Formula	System	Theory	Remark	Result
H/Si(001)-(2×1) with ε∥ = +1.5%	reaction PH3(g) + H* → PH2* + H2(g) (exchange with a surface group; the two bonds swap partners) at a surface Si atom, 2.44 nm² cell	r²SCAN+rVV10	-	change in activation energy on including ZPE, with the adsorbed state as the initial state -0.10 eV; zero-point correction to E_TS, with the separated reactants as the zero of energy -0.05 eV; change in zero-point energy on adsorption, before reaction 0.05 eV; zero-point energy correction to the reaction energy from the separated reactants to the separated products -0.10 eV
amorphous SiO2 with 4.1 OH/nm²	reaction O-H* + (O)2WF4* → (O)3WF3* + HF (later ligand exchange; following O-H* + WF6 → O-WF5* + HF and then O-H* + O-WF5* → (O)2WF4* + HF; the grafted W is bonded to two O of the surface), 1.45 nm² cell	r²SCAN+rVV10	one patch of a glass that a learned potential made	change in activation barrier due to zero-point energy -0.03 eV
otherwise clean germanium(001)-2×1, strained by −3.0% in-plane	reaction Cl* + H* → HCl(g) (recombinative desorption) at the two atoms of one dimer (Ge-Cl and Ge-H), 2.41 nm² cell	r²SCAN+rVV10	-	change in activation barrier due to zero-point energy -0.08 eV; ZPE correction to the reaction energy, with separated products as the final state -0.06 eV
β-Si3N4(0001) with mixed NH2 (6.0 per nm²) and NH (6.0 per nm²) termination	reaction N-H* + SiH(NMe2)3 → N-Si(NMe2)3* + H2 (first ligand exchange), 1.50 nm² cell	r²SCAN+rVV10	-	change in activation energy on including ZPE, with the adsorbed state as the initial state -0.13 eV; zero-point correction to E_TS, with the separated reactants as the zero of energy -0.12 eV; change in zero-point energy on adsorption, before reaction 0.01 eV; zero-point energy correction to the reaction energy from the separated reactants to the separated products -0.25 eV
Si0.5Ge0.5(100) (2×1) reconstruction with one F on each atom of the dimers	etch step F2(g) → F (on a further Si) + F (on its neighbour Si and a further Ge), with the surface's Si-Ge parted (the first reaction of F2 near the Si-Ge dimer bond of (*Ge)(*GeF)(*Si)SiF), at a site where one Si atom starts bonded to F at 1.59, Si at 2.36, Ge at 2.39, Ge at 2.47 Å, 1.22 nm² cell	r²SCAN+rVV10	one random arrangement of the alloy	ZPE(TS) − ZPE(adsorbed state) -0.02 eV; ZPE(TS) − ZPE(separated reactants) 0.01 eV; ZPVE correction to the adsorption energy before reaction 0.03 eV; zero-point contribution to the reaction energy, referenced to the separated reactants and taken to the product 0.05 eV
hydroxylated α-Al2O3 substrate, (0001) face, bridging OH site density 15.3 nm⁻²	reaction O-SiMe3* + NH3 → O-H* + SiMe3(NH2) (inhibitor's displacement; following O-H* + SiMe3(NMe2) → O-SiMe3* + HNMe2; the grafted Si is bonded to one O of the surface), 1.37 nm² cell	r²SCAN+rVV10	-	change in activation energy on including ZPE, with the adsorbed state as the initial state 0.04 eV; zero-point correction to E_TS, with the separated reactants as the zero of energy 0.12 eV; change in zero-point energy on adsorption, before reaction 0.08 eV; zero-point energy correction to the reaction energy from the separated reactants to the separated products -0.02 eV